Compound; Space group; Case; Functional; Remark; Result
ScAgPtZn; F-43m; on the lattice of ScRhPtZn; DFT (PBEsol); -; "mean density of states in a window of roughly ±0.2 eV centred on EF 0.460 states/eV per atom; avg. Fermi velocity vF 6.611 10⁵ m/s; orientationally averaged unscreened plasma frequency 6.103 eV; directionally averaged resistivity–mean free path product 9.156 10⁻¹⁶ Ω m²"
CdMgSTe; Pmm2; -; r2SCAN meta-GGA; -; "c 6.063 Å; density 4.266 g/cm^3; mean nearest-neighbour (NN) spacing 2.588 Å; shortest S–neighbor distance in the first coordination shell 2.494 Å; longest S bond length in the first coordination shell 2.600 Å"
Mo3IrAgAl3; P3m1; -; DFT (PBEsol); -; bulk modulus B 165 GPa
Cd4Se2STe; Pm; -; DFT-LDA; -; E_f -0.51 eV per atom
MgCdHgZnS4; Pm; -; HSE06 hybrid DFT; -; mean atomic volume 23.4 Å3/atom
Si3GeSn2; P3m1; -; HSE06 hybrid DFT; -; lowest zone-centre optic mode frequency (negative when imaginary) 55.17 1/cm
Cd3PbTe4; Pmm2; -; DFT (PBEsol); -; E_f -0.29 eV per atom
Au7Co; Fm-3m; -; LDA+SOC; not the ground state; "mean density of states in a window of roughly ±0.2 eV centred on EF 1.072 states/eV per atom; maximum local spin moment 1.616 μB; magnitude of the largest atomic orbital magnetic moment 0.181 μB"
Cu7Ga; Fm-3m; -; WC; doubtful: the k-mesh, or the interpolation on it, may be too coarse; mean density of states in a window of roughly ±0.2 eV centred on EF 0.252 states/eV per atom
SrBi2HfO6; R3; at 6 GPa; r2SCAN meta-GGA; -; mean atomic volume 14.7 Å3/atom
half-Heusler TiIrSb; -; -; DFT-LDA; -; hole effective mass mh* harmonically averaged over directions 0.569 m0
ScHOSe; P21/m; on the lattice of YHOSe; evGW@r2SCAN; -; computed band gap 4.00 eV
Sr2GeO4; Ama2; -1% biaxial strain in the (010) plane; TASK; -; computed lowest direct bandgap 5.506 eV
CaPbF6; R-3; -; r2SCAN meta-GGA; -; "density 5.981 g/cm^3; mean nearest-neighbour (NN) spacing 2.143 Å; lattice constant a 6.953 Å; c 7.187 Å; mean bond length between the Ca site and its 12 nearest neighbours 2.644 Å"
CoNiCuAl3; P3m1; -1.6% biaxial strain in the (11-20) plane; SevenNet-0 (machine-learned potential); -; "energy difference ΔE with respect to the unstrained lattice 3.999 meV/atom; ⟨σ∥⟩ (tension positive) -3.409 GPa"
Zn2HgSTe2; Imm2; -; r2SCAN meta-GGA; -; E_f -0.48 eV per atom
NaAsS2; C2/c; -; DFT (PBEsol); -; E_f -0.62 eV per atom
KCoSe2; R-3m; -; HSE06 hybrid DFT; -; "lattice constant a 3.663 Å; c 21.90 Å; density 5.011 g/cm^3; mean nearest-neighbour (NN) spacing 2.634 Å; average bond length from K to its 6 closest atoms 3.233 Å"
In4SiGe3O14; R-3m; -; r2SCAN meta-GGA; -; mean atomic volume 10.3 Å3/atom
Zr3N2; R3m; -; r2SCAN meta-GGA; -; "mean density of states in a window of roughly ±0.2 eV centred on EF 0.704 states/eV per atom; orientationally averaged unscreened plasma frequency 3.043 eV; in-plane Drude plasma frequency 2.986 eV; Drude ħω_p (c-axis component) 3.152 eV; directionally averaged resistivity–mean free path product 15.76 10⁻¹⁶ Ω m²; in-plane ρ0 × λ (⊥ c) 17.07 10⁻¹⁶ Ω m²"
MgCd3S2Se2; R3m; at 3 GPa; r2SCAN meta-GGA; -; "lattice constant a 4.136 Å; c 40.74 Å; density 4.818 g/cm^3; mean nearest-neighbour (NN) spacing 2.521 Å; shortest S–neighbor distance in the first coordination shell 2.473 Å; longest S bond length in the first coordination shell 2.521 Å"
ZrWGeSi3; P4mm; -; r2SCAN+SOC; -; E_f -0.22 eV per atom
YSeI; Pmmn; -; rVV10; -; bulk modulus B 23 GPa
AlIn3GeO8; Cm; on the lattice of AlGa3GeO8; r2SCAN meta-GGA; without LO-TO splitting; highest Γ-point phonon frequency 909 1/cm